DFT results

Formula; Symmetry; Case; Theory; Remark; Result
low-density amorphous structure of InGaZnO₄ at 5.53 grams per cubic centimetre; -; "O atom (bonded to 2 In and 1 Ga; 3.28 Å from the defect) at interstitial H (charge -1; as a hydroxyl; nearest metals In at 2.5 Å, Ga at 2.6 Å, In at 2.8 Å, In at 2.8 Å and Zn at 2.9 Å)"; HSE06 on r2SCAN geometries; "such values missed their lab check; a learned potential made the glass; it may ionize in a larger cell; metals trap two of the electrons, and in HSE06 such forms are almost never as stable as charge +1"; ¹⁷O quadrupolar coupling constant C_Q 5.99 MHz
the gas-phase reaction GeF4(NH2Me) → GeF4 + MeNH2; -; -; a collision-limit estimate on CCSD(T)//PBE0-D3(BJ); not checked against measurements; "log10 of the upper limit to the high-pressure-limit rate constant (s⁻¹) at 200 °C 8.5; log10 of the upper limit to the high-pressure-limit rate constant (s⁻¹) at 300 °C 10.1; log10 of the upper limit to the high-pressure-limit rate constant (s⁻¹) at 400 °C 11.2"
amorphous Al₂O₃ slab terminated by 7.2 F per nm²; -; reaction F* + RuO4 → RuO4F* (bound by one of its O in the place of that F), 1.11 nm² cell; rev-vdW-DF2//r2SCAN+rVV10; "not checked against measurements; one patch of a glass that a learned potential made; the slab has a lower form"; reaction energy from the separated reactants to the adsorbed products 0.01 eV
Ru growth on Ru(101̄5) by thermal ALD, half-cycle A: Ru(Me-amd)2(CO)₂, half-cycle B: NH₃; -; doses: 10 Pa for 2 s then 100 Pa for 10 s, with 5 s purges, Me-amd: N,N'-dimethylacetamidinate; a mean-field microkinetic model on RPBE//rev-vdW-DF2 (worse than guessing on published processes); "this model missed its lab check; every site acts as a step edge in the model; the precursor already loosens a ligand as it lands; the model has no sink for the precursor's carbon, so any that stays limits growth; near this end, growth that counts as self-limited may still rise with the dose"; low-temperature edge of the ALD window for temperatures scanned from 50 to 400 °C 275 °C
MgO (rock salt); -; (001) film clamped to the lattice of VN, space group I4/mmm, pseudocubic axes a ≤ b; LDA; "the same calculation in r2SCAN+rVV10 missed its lab check; r2SCAN+rVV10 missed a lab check of how strain shifts anatase's soft mode"; "soft phonon frequency for polarization along a 509 1/cm; soft-mode wavenumber along b 509 1/cm; soft-mode frequency along the c axis 339 1/cm; a-axis soft-mode contribution normalized to the a-axis ionic dielectric constant 1; soft-mode fraction of the ionic dielectric tensor component ε_ion,bb 1; relative contribution of the soft mode to the lattice dielectric constant along c 1"
tantalum disilicide (TaSi₂); P6₂22; -; RPBE on rescaled r2SCAN geometries; -; DOS_bulk(EF) 0.338 states/(eV atom)
clean W(110); -; "reaction AlMe2(OiPr) → AlMe(OiPr)* + Me* (AlMe2(OiPr) = isopropoxodimethylaluminium) at a full inhibitor layer of (dimethylamino)trimethylsilane (bound by SiMe3(NMe2) → SiC5H14N* + ½ H2; 2.0 per nm²), 1.48 nm² cell, gas at 10 Pa"; transition-state theory on r2SCAN+rVV10; "not checked against measurements; from a constrained structure, not a true saddle; the top may be a constrained point on the way into the layer; with estimated vibrations"; "activation energy of the reaction from the adsorbed state, from the local Arrhenius slope at 250 °C 0.60 eV; log10 of the prefactor of the reaction from the adsorbed state in s⁻¹ at 250 °C 12.1; log10(k/s⁻¹) from the adsorbed state at 250 °C 6.3; log10 of the backward rate constant (s⁻¹) at 250 °C -1.1; base-10 logarithm of the per-site forward rate in s⁻¹ at 250 °C, assuming no reverse reaction -2.4"
Co(cyclo[C(CHCH3)CHCHCHCH])(EtCp) adsorbed on Si-terminated CoSi2(111) precovered with 16.1 Si per nm²; -; 1.49 nm² cell; rev-vdW-DF2; -; "shortest adsorbate-to-substrate C–Si bond distance 1.97 Å; longest carbon-carbon bond length in the adsorbate 1.53 Å; longest intra-adsorbate Co-C bond length 2.09 Å"
molybdenum phosphide (MoP); P6̄m2; freestanding 0.8-nm-thick (0001)-oriented thin film, 5 atomic layers, both faces Mo-terminated, with 5.5 Cl atoms/nm² adsorbed in an ordered layer on the top face; r2SCAN; -; "adsorption height of Cl relative to the highest film atom 1.80 Å; closest contact distance from adsorbed chlorine to any molybdenum atom 2.50 Å"
clean Cu(111); -; "reaction [C6H5N]H* + SiH3(NiPr2) → [C6H5N]SiH3* + HNiPr2 (SiH3(NiPr2) = (diisopropylamino)silane) at a full inhibitor layer of aniline (bound by aniline → C6H6N* + ½ H2; 5.4 per nm²), less one molecule per cell,, 1.48 nm² cell, gas at 10 Pa"; transition-state theory on r2SCAN+rVV10; "not checked against measurements; other bonds change too; with estimated vibrations"; "Arrhenius activation energy of the gaseous product's desorption step, 250 °C 0.42 eV; log10 of the attempt frequency for desorption of the volatile product in s⁻¹ at 250 °C 16.4; base-10 logarithm of the product desorption rate constant in s⁻¹ at 250 °C 12.4"
an isolated pair of neutral Al and Pt atoms; -; lowest electronic state found, relative to the separate atoms; scalar-relativistic Hartree-Fock; "not checked against measurements; lacks spin-orbit coupling, which matters here"; "two-body interaction energy at 1.5 Å separation 10.39 eV; two-body interaction energy at 1.6 Å separation 5.621 eV; two-body interaction energy at 1.8 Å separation 0.639 eV; two-body interaction energy at 2 Å separation -1.164 eV"
clean Mo(110); -; "bis(ethylbenzene)molybdenum adsorbed on a full inhibitor layer of 3-hexyne (bound by hexyne → C6H9* + ½ H2; 3.3 per nm²), less one molecule per cell,, 1.54 nm² cell"; transition-state theory on optB88-vdW//r2SCAN+rVV10; "not checked against measurements; a structure isn't fully relaxed; with estimated vibrations"; "Arrhenius desorption activation energy of the intact molecule at 250 °C 0.94 eV; decadic logarithm of the molecular desorption rate constant in s⁻¹ at 150 °C 7.2; decadic logarithm of the molecular desorption rate constant in s⁻¹ at 250 °C 9.4; decadic logarithm of the molecular desorption rate constant in s⁻¹ at 350 °C 10.8"